Calculated properties

Calculations on Sc2Ir [Fd-3m, no. 227] with r²SCAN yield a frequency of the highest phonon mode of 302 1/cm, a mean phonon frequency of 160 1/cm, a Debye temperature from the mean phonon frequency of 306 K, a largest gap in the phonon spectrum of 0 1/cm, a vibrational energy at 0 K of 29.7 meV per atom and a heat capacity per unit mass at constant volume and 298 K of 0.250 kJ/(kg K).
Calculations on Eu2Cu6P5 [I4/mmm, no. 139] with r²SCAN yield a frequency of the highest phonon mode of 371 1/cm, a mean phonon frequency of 174 1/cm, a Debye temperature from the mean phonon frequency of 334 K, a largest gap in the phonon spectrum of 17 1/cm, a vibrational energy at 0 K of 32.4 meV per atom and a heat capacity per unit mass at constant volume and 298 K of 0.359 kJ/(kg K).